{"formula": "non-crystalline InGaZnO4", "case": "O atom (bonded to 1 In, 2 Ga and 1 Zn; 3.80 Å from the defect) at an O vacancy holding one H (charge +1; as H on metal; the missing O was bonded to 1 In, 1 Ga and 1 Zn; nearest metals In at 1.9 Å, Ga at 2.3 Å, Zn at 2.4 Å, In at 2.8 Å and In at 3.4 Å)", "xc": "HSE06 on r²SCAN geometries", "remark": "such values missed their lab check; a learned potential made the glass", "oxygen-17 quadrupolar coupling C_Q [MHz]": -2.50}